Computed values

Compound; Case; Theory; Remark; Result
trivalent silicon defect bonded to three oxygen atoms near the SiO2/Si(001) interface in model 2; 2.6 Å into the amorphous SiO2 from interface 1, total charge 0, reaction: Si• + H2 → Si-H + H; LC-ωPBE; "one path at one site in one model; the reactants have a lower arrangement; the same calculation in HSE06 missed its lab check"; energy barrier from the initial state to the transition state 0.49 eV
dangling bond of O3≡Si• type near the SiO2/Si0.75Ge0.25(001) interface (Si0.75Ge0.25 strained to Si); 3.6 Å into the amorphous SiO2 from interface 2, total charge 0, reaction: Si-H + H2O → Si-OH + H2; r2SCAN; "one path at one site in one model; not checked against measurements"; energy barrier from the initial state to the transition state 1.51 eV
a C dangling bond (backed by three Si) near the interface of SiO2 on the polar faces of 4H-SiC (model 4); 0.8 Å into the 4H-SiC from interface 2, the C face, (000-1), of 4H-SiC against SiO2, total charge 0, reaction: C• + H2 → C-H + H; RPBE; "one path at one site in one model; the reactants have a lower arrangement; the same calculation in HSE06 missed its lab check"; energy barrier from the initial state to the transition state 0.05 eV
oxygen vacancy near the a-SiO2/a-InGaZnO4 interface (model 2); 3.4 Å into the amorphous InGaZnO4 from interface 2, total charge 0, reaction: the O vacancy + H2 → 2 H on its cations; HSE06; "one path at one site in one model; not checked against measurements"; "energy barrier from the initial state to the transition state 0.56 eV; backward barrier 0.81 eV; reaction energy, ΔE -0.25 eV"